Relaxed structures from a DFT study of a free-standing (110) film of 8 cation layers cut from monoclinic (P21/c) ZrO2; with 3 HF taken up on each face per 39 Å² cell

They can include metastable forms, forms that only their symmetry keeps from distorting, and reference structures, such as a clean host or a free molecule. Many lattices were held, and may come from another functional. Learned potentials proposed many of the starting structures, and made any amorphous part.

A film (6 F, 6 H, 32 O and 16 Zr atoms), relaxed in r2SCAN+rVV10:
60
Lattice="5.2913 0 0 -0.8144 7.2829 0 0 0 30.4" pbc="T T F"
H 3.432 5.467 7.002
F 3.858 7.185 7.148
F 0.643 4.288 7.304
H 2.234 4.48 7.315
O 3.225 4.553 7.292
H 2.641 1.991 7.74
O 3.186 2.099 8.531
O 0.477 1.993 8.85
Zr 4.69 3.807 8.796
F 1.845 6.601 8.764
Zr 4.603 0.343 9.067
O 4.568 5.79 9.454
O 1.146 4.126 10.033
Zr 1.934 2.252 10.389
Zr 1.07 6.058 10.647
O 3.768 3.354 10.672
O 3.328 0.491 10.822
O 0.695 0.531 10.869
O 2.385 5.6 12.248
O -0.257 5.517 12.301
O 1.893 2.729 12.384
Zr 4.611 0.036 12.503
Zr 3.729 3.841 12.673
O 4.55 2.005 13.073
O 1.127 0.306 13.686
Zr 1.147 5.733 14.048
Zr 1.081 2.29 14.239
O 2.966 6.886 14.346
O -0.148 4.073 14.438
O 2.502 4.006 14.494
O 2.38 1.835 15.89
O 5.025 1.78 15.944
O 1.111 6.225 16.03
Zr 3.783 3.556 16.164
Zr 3.743 0.105 16.315
O 3.754 5.544 16.71
O 0.301 3.833 17.339
Zr 1.165 2.014 17.702
Zr 0.274 5.808 17.873
O 2.948 3.172 18.003
O 2.509 0.248 18.112
O 5.161 0.321 18.07
O 1.579 5.384 19.524
O 4.24 5.359 19.603
O 1.168 2.375 19.704
Zr 2.981 7.083 19.678
Zr 2.918 3.61 20.068
O 3.839 1.747 20.293
F 0.453 0.115 20.884
Zr 0.398 5.384 21.374
Zr 0.229 2.197 21.58
O 4.358 3.853 21.63
O 2.31 6.549 21.589
O 1.611 3.786 21.717
H 2.653 7.035 22.356
F 4.282 1.323 22.965
O 1.629 1.427 23.118
H 2.606 1.548 23.132
F 0.092 6.14 23.166
H 1.417 0.51 23.398
